formula, system, method, remark, mean energy of the lowest Ta d level in the conduction band (above the valence band edge) [eV], bottom of the lowest Ta d level in the conduction band (above the valence band edge) [eV], top of the lowest Ta d level in the conduction band (above the valence band edge) [eV], filling of the lowest Ta d level in the conduction band [%], share on Ta of the lowest Ta d level in the conduction band [%]
In-site-doped In2O3 (Ia-3) with [Ta]/([Ta] + [In]) = 3.12% (9.5×10²⁰ cm⁻³), "periodic neutral impurity centers of point group 2, first coordination shell of 6 O, pristine r2SCAN lattice vectors, non-SOC calculation", TASK on r2SCAN geometries, "not checked against measurements; another form is close in energy, and other methods may prefer it", 4.83, 4.59, 5.01, 0.0, 51